{"compound": "vacancy-ordered double perovskite rubidium hexaiodotellurate", "space_group": "P4/mnc, tetragonal", "system": "neutral antisite I on the Te sublattice, vs. pure elements, 36 atoms/cell", "method": "PET-OMat-S (machine-learned potential)", "formation energy [eV]": 1.90}
{"compound": "Sr2CaPd4In3", "space_group": "P-4m2", "system": "neutral Pd vacancy (site 2 of 3), 30-atom cell, from the pure elements", "method": "r2SCAN", "formation energy [eV]": 1.02}